[r2SCAN+rVV10] Mn2ZnAs2 (C2/m): maximum magnetic moment on an individual atom = 4.00 μB, Js = 0.00 T, energy gain of the FM state over the most stable alternative spin configuration = -256 meV per magnetic atom
[PBE] MnPdAs (F-43m): maximum magnetic moment on an individual atom = 3.85 μB, Js = 0.88 T, absolute spin polarisation at the Fermi level = 54 %, energy gain of the FM state over the most stable alternative spin configuration = 135 meV per magnetic atom
[r2SCAN] SrLaFe2N3 (C2): maximum magnetic moment on an individual atom = 2.36 μB, Js = 0.00 T, energy gain of the FM state over the most stable alternative spin configuration = -408 meV per magnetic atom
[r2SCAN] Yb2PbH2 (I4/mmm) (remark: the magnetic order is undecided): maximum magnetic moment on an individual atom = 0.22 μB, Js = 0.06 T, absolute spin polarisation at the Fermi level = 89 %, energy gain of the FM state over the most stable alternative spin configuration = 1 meV per magnetic atom